Ag3SiTe4 (Pmn21), neutral Ag vacancy (site 1 of 2), 32-atom cell, from the pure elements | rMS-RPBEl (remark: doubtful: it includes the strain energy of another functional's geometry) | formation enthalpy 0.59 eV
monoclinic BaGaP₂O₈ (C2/m), neutral interstitial Ga (Gaᵢ), pure-element reservoirs, 36-atom supercell | HSE06 hybrid DFT (remark: doubtful: it includes the strain energy of another functional's geometry) | formation enthalpy -8.52 eV
tetragonal MgSc₂Pt₂ (P4/mbm), (100) surface, thickness t = 7.5 Å | r2SCAN meta-GGA | mean nearest-neighbor separation 2.674 Å | film thickness (nucleus to nucleus) 6.058 Å | minimum nearest-neighbour distance 2.649 Å
RbTbCdTe3 (Cmcm) | r2SCAN meta-GGA (remark: not the ground state) | computed maximum gap around the Fermi energy 0.818 eV | computed HOMO-LUMO energy gap ΔEHL 0.818 eV
orthorhombic ZrWGe (Pnma) | DFT (PBEsol) | lowest optical phonon frequency at Γ (imaginary shown as negative) 100.1 cm-1
orthorhombic CrCo (Pmma), (001) surface, thickness t = 4.3 Å | DFT (PBEsol) | surface energy per unit area 3.33 J/m²
orthorhombic CaTiO₃ (Imma), N-for-O substitution (N_O) (4-fold site), site fraction 1/24 | r2SCAN+rVV10 | M_tot per cell 1 μ_B | largest local magnetic moment (spin contribution) 0.642 μ_B
cubic RbKNaCuF₆ (F4̄3m) | DFT (PBEsol) | bulk modulus B 47 GPa
alpha-V₂O₅ | HSE06 hybrid DFT | computed maximum gap around the Fermi energy 3.198 eV | computed HOMO-LUMO energy gap ΔEHL 3.198 eV; vs experiment: band gap = 2.2 eV (indirect)
tetragonal ordered Ga₀.₄Al₀.₆Sb (I4̄m2) | HSE06 hybrid DFT | computed band gap 1.47 eV
tetragonal NbIrNiZn (I4̄m2), Pt-for-Ni substitution (Pt_Ni), site fraction 1/8 | vdW-DF (remark: doubtful: the average over energy may be far from the value at the Fermi level itself, and can even change the other way) | density of states within about 0.4 eV of the Fermi energy 0.608 states/eV per atom
Tl6SePo2 (C2/m), (100) surface, 8.9 Å film | HSE06 hybrid DFT | computed band gap 0.00 eV
rhombohedral Hf₂GaN (R3̄m), (112̄0) surface, thickness t = 7.9 Å | r2SCAN meta-GGA | mean nearest-neighbor separation 2.321 Å | film thickness (nucleus to nucleus) 6.387 Å | minimum nearest-neighbour distance 2.114 Å
Pb4SnS5 (I4/m) | DFT-LDA (remark: doubtful: the gap is so narrow that the bands may be crossed or inverted) | computed min. direct gap 0.023 eV
hexagonal LiAuC₂ (P6̄m2), Ag-for-Au substitution (Ag_Au), site fraction 1/12 | r2SCAN+D3(BJ) | substitution energy E_sub 0.61 eV
rocksaline MgMoN₂, Ca-for-Mo substitution (Ca_Mo), site fraction 1/8 | PBEsol+DMFT | largest lasting magnetic moment of any d shell in the paramagnetic regime 0.400 μ_B | maximum short-time (τ = 0) d-shell moment 1.700 μ_B